Computed values

Task: estimate the PBEsol result for a (0 1 0)-oriented Au3Sn2 surface (space group Fdd2) (7.0 Å thin film).
Answer: calculated VBM–CBM gap 0.0 eV

Task: estimate the HSE06 result for a (001)-oriented film of La3RhSe2 (slab thickness of about 9 Å, indexed in the ordered cell, Se atoms nearest the surface replaced with S).
Answer: calculated VBM–CBM gap 0.0 eV

Task: estimate the HSE06 result for Zr2C (space group P-3m1).
Answer: calculated VBM–CBM gap 0.0 eV

Q: What does HSE06 give for In2GaScO6 (space group P1)?
A: The calculated VBM–CBM gap is 3.6 eV.